Task: estimate the DFT-HSE06 result for Sb₂SiO₅ (space group C2/c).
Answer: calculated smallest valence-to-conduction band separation at the same k-point 4.59 eV

Q: What does DFT-HSE06 give for LiScAs₂O₇ (space group C2)?
A: The net magnetic moment μ is 0.00 μB per atom.

Q: What does Boltzmann equation in PET-OMAD (on a structure that the potential relaxed and DFT didn't) give for NaZnP (space group P6̄m2) (temperature: 300)?
A: The κ-weighted median phonon MFP (MLIP, BTE, 300 K) is 10.0 nm.

Task: estimate the a calculation of effective masses (r²SCAN on HSE06's structure, without spin-orbit coupling) result for AlSbO₄ (space group I4₁md).
Answer: avg. mh* 1.48 m0, conduction-band density of states effective mass 0.33 m0, minimum directional electron effective mass 0.30 m0, maximum directional electron effective mass 0.36 m0, CB to CB+1 separation ΔE at the CBM k-point 2.45 eV and density of states effective mass of holes mdh 1.44 m0

Task: estimate the PBEsol with the coupling to phonons result for La₂YGa₂ (space group P4/mbm).
Answer: electronic specific heat coefficient γ 22.49 mJ/(mol K²)

Q: What does DFT-r2SCAN give for 2H-LiTaSe₂ (space group P6₃/mmc)?
A: The density is 7.97 g cm⁻³, the formation energy ΔEcp relative to the most competing phases is -7 meV/atom and the cohesive energy (E_coh) is 4.80 eV/atom.

Q: What does PBE, from the optical spectrum give for MgRh₆P₄ (space group P6̄m2) (wavelength: 633, thickness: 10)?
A: The ħω_p (Drude) is 2.62 eV.

Q: What does DFT-r2SCAN give for SmThN₂Br (space group P3m1)?
A: The volume is 21.1 Å³/atom.